Simulation summary

Ti3V2N4 (space group C2/m, monoclinic), at 16 gigapascals; HISS; density of electronic states g(E) within roughly 0.2 eV on either side of the Fermi level 0.135 states/eV per atom
NiS2F2 (space group C2/m, monoclinic); rev-vdW-DF2; density of electronic states g(E) within roughly 0.2 eV on either side of the Fermi level 0.502 states/eV per atom; spin polarization P close to the Fermi level -63.23 %; largest on-site spin moment 1.523 μ_B
ZrNi2Si2 (space group I4/mmm); MS1; density of electronic states g(E) within roughly 0.2 eV on either side of the Fermi level 0.540 states/eV per atom
ordered YP0.8Sb0.2 (space group R-3m, rhombohedral); MGGAC; density of electronic states g(E) within roughly 0.2 eV on either side of the Fermi level 0.125 states/eV per atom
MoSnS2Se2 (space group C2/m, monoclinic); rVV10; density of electronic states g(E) within roughly 0.2 eV on either side of the Fermi level 0.458 states/eV per atom; Hill-averaged shear modulus G_H 24.13 GPa; Hill-averaged Young's modulus 60.45 GPa; Poisson's ratio (Voigt–Reuss–Hill average) 0.253
Zr3Ru2Pt (space group P4/mmm, tetragonal); DFT-HSE06 (remark: doubtful); density of electronic states g(E) within roughly 0.2 eV on either side of the Fermi level 0.465 states/eV per atom
PbCdSe2 (space group P4/mmm, tetragonal); MS2; density of electronic states g(E) within roughly 0.2 eV on either side of the Fermi level 0.149 states/eV per atom
Mo3IrN (space group Pm-3m), on the lattice of Cr3IrN; DFT-PBEsol; density of electronic states g(E) within roughly 0.2 eV on either side of the Fermi level 0.658 states/eV per atom; Hill-averaged shear modulus G_H 344.4 GPa; Hill-averaged Young's modulus 897.3 GPa; elastic constant C11 1414 GPa; elastic constant C12 429.7 GPa; elastic constant C44 270.4 GPa
ZrAu4 (space group I4/m, tetragonal), biaxial ε_∥ = -1%, (001) plane; DFT (LDA); density of electronic states g(E) within roughly 0.2 eV on either side of the Fermi level 0.393 states/eV per atom
HfTiVSe6 (space group Cm, monoclinic), +1.5% [010] uniaxial strain; BEEF-vdW; density of electronic states g(E) within roughly 0.2 eV on either side of the Fermi level 0.510 states/eV per atom; spin polarization P close to the Fermi level 78.14 %; largest on-site spin moment 1.273 μ_B; strain-induced change in total energy 1.414 meV per atom; σ (uniaxial, tension positive) 1.258 GPa
ordered Ge1.5Si0.5C (space group P1, triclinic), at 5 gigapascals; DFT-r2SCAN; density of electronic states g(E) within roughly 0.2 eV on either side of the Fermi level 0.060 states/eV per atom
La3Li2Ga2 (space group C2/m), on the lattice of La3Cu2Ga2; DFT-PBEsol; density of electronic states g(E) within roughly 0.2 eV on either side of the Fermi level 0.882 states/eV per atom
MgSc2Fe (space group P4/mmm), -2% biaxial strain in the (001) plane; DFT-PBEsol (remark: doubtful); density of electronic states g(E) within roughly 0.2 eV on either side of the Fermi level 0.506 states/eV per atom; ⟨v_F⟩ 3.560 10⁵ m/s
HfRhCoGa (space group F-43m, cubic); AM05; density of electronic states g(E) within roughly 0.2 eV on either side of the Fermi level 0.608 states/eV per atom; ⟨v_F⟩ 3.365 10⁵ m/s; spin polarization P close to the Fermi level 19.29 %; largest on-site spin moment 0.637 μ_B
Ni3AgSb2Bi (space group Cm, monoclinic); WC; density of electronic states g(E) within roughly 0.2 eV on either side of the Fermi level 0.442 states/eV per atom
CuAuAgIn (space group F-43m, cubic), fixed PdAuAgIn cell; LAK; density of electronic states g(E) within roughly 0.2 eV on either side of the Fermi level 0.255 states/eV per atom; ⟨v_F⟩ 13.91 10⁵ m/s